- wurtzite GaN with 8.33% In on the cation sublattice, (0001)-oriented film at -1% biaxial strain, single Ga44In4N48 special quasirandom structure: r2SCAN+rVV10 crystal density 6.348 g cm⁻³, effective polar phonon frequency for E ⊥ c 560 1/cm, effective polar phonon frequency parallel to c 533 1/cm
- flake-C10 adsorbed on Ru(0001), flake-C10: two fused rings of six bare carbon atoms: RPBE//rev-vdW-DF2 (remark: the same calculation in rev-vdW-DF2 missed its lab check) reaction energy of formation from gaseous CH4 and gaseous H2 19.67 eV
- clean (-111)-oriented monoclinic HfO2 surface, surface Hf atom (bonded to 6 O, and to F of the adsorbate; 1.1 Å below the adsorbate-free surface's top heavy atom) beside intact adsorbed hexafluoroacetylacetone (enol), surface coverage 0.76 nm⁻²: r2SCAN ΔSCF on r2SCAN+rVV10 geometries (remark: its lab check passed, but had no case like this; at best metastable, as a reacted form is lower; less sure for a transition metal in a compound) ΔBE(Hf 4f7/2) vs. the substrate peak 0.15 eV, initial-state contribution to the Hf 4f7/2 core-level shift relative to the substrate peak 0.06 eV, core-hole screening contribution to the Hf 4f7/2 BE shift relative to the substrate signal 0.09 eV
- CH3NH* → CH3* + NH* reaction on silicon-terminated MnP-type RhSi(011) (axes b < a < c): harmonic transition-state theory on rev-vdW-DF2 (remark: this method missed its lab check on barriers) log10(k_1/s⁻¹), forward step, T = 200 °C -15.9, log10(k_1/s⁻¹), forward step, T = 300 °C -11.0, log10(k_1/s⁻¹), forward step, T = 400 °C -7.5, log10(k_rev/s⁻¹) at 300 °C, per site at unit coverages -7.1
- the reaction SiH2N(C(CH3)(NCH(CH3)2))(CH(CH3)2)* → SiHN(C(CH3)(NCH(CH3)2))(CH(CH3)2)* + H* on Si-terminated NiSi2(111): r2SCAN+rVV10//rev-vdW-DF2 (remark: not checked against measurements) reaction energy for separately adsorbed reactants and products -0.01 eV
- reaction Al(CH3)3Cl* + TiCpCl2* → Ti(CH3)CpCl2* + Al(CH3)2Cl* on Al-terminated Al3Ti(110): harmonic transition-state theory on r2SCAN+rVV10//rev-vdW-DF2 (remark: the same calculation in rev-vdW-DF2 missed its lab check on barriers; an adsorbate has partly split; may include the slab's own magnetism; only an estimate, as no saddle converged) log10(k_rev/s⁻¹) at 300 °C, per site at unit coverages 4.7
- aqueous species Bi(NO3)(H2O)7²⁺, square antiprismatic, singlet, ligand bound by 1 O; ligand, in any protonation state: nitrate: B3LYP-D4/C-PCM with no outer waters largest harmonic wavenumber 3816 1/cm
- pristine Cu(111), Sn atom (in ClSn; bonded to Cl, and to 3 Cu of the surface) of reacted SnCl4 (split into Cl2Sn (on Cu) and 2 × Cl (on Cu)), surface coverage 1.14 nm⁻²: RPBE ΔSCF on r2SCAN+rVV10 geometries (remark: its lab check passed, but had no case like this; its calibration, in a metal, may not carry over; other products may be lower) Sn 3d5/2 binding energy (referenced to the Fermi level, calibrated to one measured line) 485.61 eV
- amorphous InGaZnO4 surface with OH at an areal density of 6.9 nm⁻², O atom (in C6H17N2OZr; bonded to H and Zr, and to Zn of the surface; accepting an H bond from O, donating an H bond to O) of the adsorbed product of the step O-Zr(NEtMe)3* + H2O → O-Zr(NEtMe)2(OH)* + HNEtMe (earlier: Zr(NEtMe)4 binds at O-H and loses NEtMe as HNEtMe), surface coverage 0.86 nm⁻²: HSE06 ΔSCF on r2SCAN+rVV10 geometries (remark: not checked against measurements; one small patch, and a learned potential made the glass; the surface is metastable, as it has a lower form; the product may have lower forms) ΔBE(O 1s) vs. gas-phase H2O (reference O bonded to 2 H) -4.05 eV
- amorphous In-Zn oxide (In:Zn = 1:2), O atom (bonded to 2 In and 2 Zn; 2.43 Å from the defect) at an O vacancy (charge +2; the missing O was bonded to 3 In and 2 Zn; nearest metals Zn at 2.2 Å, In at 2.4 Å, In at 2.4 Å, Zn at 2.4 Å and In at 2.6 Å): HSE06 on r2SCAN geometries (remark: such values missed their lab check; a learned potential made the glass) nuclear quadrupole coupling constant C_Q of ¹⁷O -1.75 MHz
- pristine Rh(111), C atom (in CH3In; bonded to 3 H and In) of reacted InMe3 (split into CH3In (on Rh) and 2 × CH3 (on Rh)), surface coverage 1.01 nm⁻²: PBEsol ΔSCF on r2SCAN+rVV10 geometries (remark: its lab check passed, but had no case like this; other products may be lower; a charge-transfer final state, so the main line may lie higher) C 1s binding energy (referenced to the Fermi level, calibrated to one measured line) 283.82 eV
- ZnSe in F-43m, perfect 60° dislocation, Burgers vector 1/2⟨110⟩, line along ⟨110⟩, glide plane (111), core structure: glide set, with a 5/7 ring and a single period, dipole array with cores 20 Å apart: dielectric-dependent r2SCAN hybrid on r2SCAN geometries (remark: the same calculation in r2SCAN missed its lab check; depends a little on where the elastic correction puts the line; the structures' cores lie at unlike spacings) mean dislocation core energy difference from the lowest r2SCAN structure, averaged over Se and Zn cores 0.139 eV/Å